Calculated properties

Task: estimate the r2SCAN+rVV10 result for a (210) slab of ordered CdSe$_{0.75}$S$_{0.25}$ in Pmn2$_{1}$.
Answer: surface energy γ 0.45 J m⁻²

Q: What does r²SCAN give for ordered Cd$_{0.5}$Zn$_{0.5}$SnO$_{3}$ in Ibca?
A: The enthalpy of formation is -1.64 eV atom⁻¹.

Q: What does r2SCAN+rVV10 give for Co$_{2}$RuO$_{6}$ in R-3?
A: The enthalpy of formation is -1.06 eV atom⁻¹.

Q: What does r²SCAN give for a (01-15) slab of SrTh$_{3}$N$_{4}$ in R-3m?
A: The surface energy γ is 1.14 J m⁻².

Q: What does r2SCAN+rVV10 give for Hg$_{5}$CdTe$_{2}$S$_{4}$ in C2?
A: The enthalpy of formation is -0.27 eV atom⁻¹.

Q: What does HSE give for PbBi$_{2}$O$_{4}$ in Pcc2?
A: The HSE06 energy gap of a single layer in vacuum is 2.74 eV.

Task: estimate the r2SCAN+rVV10 result for CsAlSi in P4/nmm.
Answer: mean atomic volume 28.0 Å^3/atom

Q: What does r2SCAN+U give for CoZr4(AsO4)6 in R-3 (remark: the magnetic order is undecided)?
A: The magnetic moment per atom is 0.09 Bohr magnetons per atom.